Simulation summary

Formula; System; Theory; Remark; Harmonic vibrational frequency [1/cm]; Harmonic freq. (deuterated, H → D) [1/cm]
fully dehydroxylated α-quartz SiO₂(0001) (siloxane-terminated); "band of the rock of CH3 bonded to N (the 2nd highest in wavenumber of 4 such; one mode per cell) at the reacting site after the step SiMe3(NMe2) → SiMe3* + NMe2*, lateral cell size 1.4 nm²"; r²SCAN+rVV10; "such values missed their lab check in r2SCAN+rVV10; the product may have lower forms"; 1157; 928